Calculated properties

Al4Zr9O3 [P63/mmc] by DFT (r2SCAN) → electric field gradient (EFG) V_zz at oxygen nuclei -1.01 ×10²¹ V/m², η_Q(O) 0.02, abs(C_Q) for O 0.625 MHz, highest-frequency O NQR line 0.188 MHz
Y2TmTl3S6 [C2/m] by r²SCAN+rVV10 → electric field gradient (EFG) V_zz at yttrium nuclei 1.83 ×10²¹ V/m², η_Q(Y) 0.07
Nb3ScCa4N8 [R-3m] by DFT (r2SCAN) → electric field gradient (EFG) V_zz at scandium nuclei 0.57 ×10²¹ V/m², η_Q(Sc) 0.00, abs(C_Q) for Sc 3.04 MHz, highest-frequency Sc NQR line 0.652 MHz, electric field gradient (EFG) V_zz at niobium nuclei 3.20 ×10²¹ V/m², η_Q(Nb) 0.04
CaRa4S5 [R-3m] by r²SCAN+rVV10 → electric field gradient (EFG) V_zz at calcium nuclei 1.51 ×10²¹ V/m², η_Q(Ca) 0.00, abs(C_Q) for Ca 1.49 MHz, highest-frequency Ca NQR line 0.320 MHz